| compound | system | functional | remark | electron affinity [eV] |
|---|---|---|---|---|
| GaTe (gallium telluride) | free-standing 2D crystal | DFT-PBE | - | 3.9 |
| In6TeSSe4 | free-standing 2D crystal, +0.8% in-plane uniaxial strain perpendicular to the shortest lattice vector | DFT-PBEsol | doubtful | 4.3 |
| Bi2OSe2 | free-standing 2D crystal | DFT-PBE | - | 4.3 |
| Sb2Te3 (antimony telluride) | free-standing 2D crystal, isotropic in-plane strain of -2% | PBE+D4 | - | 3.8 |
| MoS2 (molybdenum disulfide) | free-standing 2D crystal, uniaxial Δa/a0 = -2%, with a the shortest lattice vector | PBE+SOC | - | 4.2 |
| TiBr2 (titanium dibromide) | free-standing 2D crystal | DFT-PBEsol | - | 4.0 |
| Ge3Si3P4As2 | free-standing 2D crystal, isotropic in-plane strain of +4% | DFT-PBEsol | doubtful | 4.2 |
| Sb6SSe4Te4 | sheet | DFT-PBEsol | doubtful | 4.6 |
| PtZrSnSe6 | free-standing 2D crystal | DFT (LDA) | - | 5.2 |
| PbZnSe2 | free-standing 2D crystal | DFT-PBE | doubtful | 4.9 |
| H2ZnO2 | free-standing 2D crystal, isotropic in-plane strain of +0.5% | DFT-HSE06 | - | 1.1 |
| GaSe (gallium selenide) | free-standing 2D crystal | rSCAN | - | 3.7 |